Computed values

Calculations on W₂ZnLa₂Ba₂O₁₂ (R3̄) with harmonic phonons in HSE06 (as a correction to r2SCAN's) yield a mean phonon wavenumber at the HSE06 level of 313 1/cm, a HSE06 zero-point energy of 58.3 meV atom⁻¹, a minimum phonon frequency over cell-doubling q-points from HSE06 (negative values denote imaginary frequencies) of 38 1/cm, a phonon ω_max (HSE06) of 862 1/cm and a HSE06 rms displacement of W along one axis at 0 K of 0.02733 angstrom.
With harmonic phonons in HSE06 (as a correction to r2SCAN's), we obtain for Sn₂Ca₃O₇ (Cmc2₁) a mean phonon wavenumber at the HSE06 level of 331 1/cm, a HSE06 zero-point energy of 61.6 meV atom⁻¹, a minimum phonon frequency over cell-doubling q-points from HSE06 (negative values denote imaginary frequencies) of 56 1/cm, a phonon ω_max (HSE06) of 724 1/cm, a HSE06 rms displacement of O along one axis at 0 K of 0.057 angstrom and a HSE06-calculated mean force constant of the oxygen sublattice of 185 N/m.
With harmonic phonons in HSE06 (as a correction to r2SCAN's), we obtain for α-gallium oxide (R3̄c) a mean phonon wavenumber at the HSE06 level of 389.1 1/cm, a HSE06 zero-point energy of 72.4 meV atom⁻¹, a minimum phonon frequency over cell-doubling q-points from HSE06 (negative values denote imaginary frequencies) of 118 1/cm and a HSE06 phonon cutoff frequency ω_max of 712 1/cm.
With harmonic phonons in HSE06 (as a correction to r2SCAN's), we obtain for Lu₂CaO₄ (Pnma) a mean phonon wavenumber at the HSE06 level of 292 1/cm, a HSE06 zero-point energy of 54.4 meV atom⁻¹, a minimum phonon frequency over cell-doubling q-points from HSE06 (negative values denote imaginary frequencies) of 38 1/cm, a phonon ω_max (HSE06) of 669 1/cm, a HSE06 rms displacement of O along one axis at 0 K of 0.0566 angstrom and a HSE06-calculated mean force constant of the oxygen sublattice of 161 N/m.
Calculations on ordered ZnTe₀.₅S₀.₅ (P4̄m2) with harmonic phonons in HSE06 (as a correction to r2SCAN's) yield a mean phonon wavenumber at the HSE06 level of 162 1/cm, a HSE06 zero-point energy of 30.1 meV atom⁻¹, a lowest HSE06 vibrational wavenumber among modes doubling the primitive unit cell (imaginary modes listed as negative) of 48.1 1/cm and a phonon ω_max (HSE06) of 299 1/cm.
With harmonic phonons in HSE06 (as a correction to r2SCAN's), we obtain for GaNaGe₂O₆ pyroxene a mean phonon wavenumber at the HSE06 level of 392 1/cm, a HSE06 zero-point energy of 72.9 meV atom⁻¹, a minimum phonon frequency over cell-doubling q-points from HSE06 (negative values denote imaginary frequencies) of 44 1/cm, a phonon ω_max (HSE06) of 966 1/cm, a HSE06 rms displacement of O along one axis at 0 K of 0.0573 angstrom and a HSE06-calculated mean force constant of the oxygen sublattice of 285 N/m.
With harmonic phonons in HSE06 (as a correction to r2SCAN's), we obtain for gallium antimonate (GaSbO₄) (Cmmm) a mean phonon wavenumber at the HSE06 level of 411.9 1/cm, a HSE06 zero-point energy of 76.6 meV atom⁻¹, a minimum phonon frequency over cell-doubling q-points from HSE06 (negative values denote imaginary frequencies) of 97 1/cm and a HSE06 phonon cutoff frequency ω_max of 834 1/cm.
Calculations on B4 zinc oxide with harmonic phonons in HSE06 (as a correction to r2SCAN's) yield a mean phonon wavenumber at the HSE06 level of 321 1/cm, a HSE06 zero-point energy of 59.6 meV atom⁻¹, a minimum phonon frequency over cell-doubling q-points from HSE06 (negative values denote imaginary frequencies) of 74 1/cm, a phonon ω_max (HSE06) of 565 1/cm, a HSE06 rms displacement of O along one axis at 0 K of 0.0531 angstrom and a HSE06-calculated mean force constant of the oxygen sublattice of 205 N/m.
Calculations on lithium magnesium germanate (Li₂MgGeO₄) (Pmn2₁) with harmonic phonons in HSE06 (as a correction to r2SCAN's) yield a mean phonon wavenumber at the HSE06 level of 425 1/cm, a HSE06 zero-point energy of 79.0 meV atom⁻¹, a minimum phonon frequency over cell-doubling q-points from HSE06 (negative values denote imaginary frequencies) of 83 1/cm, a phonon ω_max (HSE06) of 833 1/cm, a HSE06 rms displacement of Ge along one axis at 0 K of 0.0357 angstrom and a HSE06-calculated mean force constant of the germanium sublattice of 618 N/m.
Calculations on HgGa2O4 (Fd-3m) with harmonic phonons in HSE06 (as a correction to r2SCAN's) yield a mean phonon wavenumber at the HSE06 level of 334.4 1/cm, a HSE06 zero-point energy of 62.2 meV atom⁻¹, a minimum phonon frequency over cell-doubling q-points from HSE06 (negative values denote imaginary frequencies) of 50 1/cm and a HSE06 phonon cutoff frequency ω_max of 719 1/cm.
With harmonic phonons in HSE06 (as a correction to r2SCAN's), we obtain for molybdenum dioxide (MoO₂) (Pnma) a mean phonon wavenumber at the HSE06 level of 435 1/cm, a HSE06 zero-point energy of 80.9 meV atom⁻¹, a minimum phonon frequency over cell-doubling q-points from HSE06 (negative values denote imaginary frequencies) of 79 1/cm, a phonon ω_max (HSE06) of 847 1/cm, a HSE06 rms displacement of O along one axis at 0 K of 0.0494 angstrom and a HSE06-calculated mean force constant of the oxygen sublattice of 274 N/m.
Calculations on Sr₆CaSnB₆O₁₈ (R3̄) with harmonic phonons in HSE06 (as a correction to r2SCAN's) yield a mean phonon wavenumber at the HSE06 level of 472 1/cm, a HSE06 zero-point energy of 87.8 meV atom⁻¹, a minimum phonon frequency over cell-doubling q-points from HSE06 (negative values denote imaginary frequencies) of 59 1/cm, a phonon ω_max (HSE06) of 1394 1/cm, a HSE06 rms displacement of Sr along one axis at 0 K of 0.0424 angstrom and a HSE06-calculated mean force constant of the strontium sublattice of 107.5 N/m.
With harmonic phonons in HSE06 (as a correction to r2SCAN's), we obtain for Li2S2 (P42/mnm) a mean phonon wavenumber at the HSE06 level of 275 1/cm, a HSE06 zero-point energy of 51.2 meV atom⁻¹, a minimum phonon frequency over cell-doubling q-points from HSE06 (negative values denote imaginary frequencies) of 76 1/cm, a phonon ω_max (HSE06) of 522 1/cm, a HSE06 rms displacement of Li along one axis at 0 K of 0.0921 angstrom and a HSE06-calculated mean force constant of the lithium sublattice of 47.2 N/m.
Calculations on Cu3TaTe4 (P-43m) with harmonic phonons in HSE06 (as a correction to r2SCAN's) yield a mean phonon wavenumber at the HSE06 level of 126 1/cm, a HSE06 zero-point energy of 23.5 meV atom⁻¹, a minimum phonon frequency over cell-doubling q-points from HSE06 (negative values denote imaginary frequencies) of 31 1/cm, a phonon ω_max (HSE06) of 230 1/cm, a HSE06 rms displacement of Te along one axis at 0 K of 0.0394 angstrom and a HSE06-calculated mean force constant of the tellurium sublattice of 135 N/m.
With harmonic phonons in HSE06 (as a correction to r2SCAN's, with PBEsol+U's Born charges), we obtain for MgFeO₄B (Pnma) a mean phonon wavenumber at the HSE06 level of 495 1/cm, a HSE06 zero-point energy of 92.0 meV atom⁻¹, a minimum phonon frequency over cell-doubling q-points from HSE06 (negative values denote imaginary frequencies) of 61 1/cm, a phonon ω_max (HSE06) of 1474 1/cm, a HSE06 rms displacement of Mg along one axis at 0 K of 0.0505 angstrom and a HSE06-calculated mean force constant of the magnesium sublattice of 164.6 N/m.
Calculations on inverse trirutile Cr₂TeO₆ with harmonic phonons in HSE06 (as a correction to r2SCAN's, with PBEsol+U's Born charges) yield a mean phonon wavenumber at the HSE06 level of 443 1/cm, a HSE06 zero-point energy of 82.4 meV atom⁻¹, a minimum phonon frequency over cell-doubling q-points from HSE06 (negative values denote imaginary frequencies) of 84 1/cm, a phonon ω_max (HSE06) of 818 1/cm, a HSE06 rms displacement of O along one axis at 0 K of 0.0504 angstrom and a HSE06-calculated mean force constant of the oxygen sublattice of 281 N/m.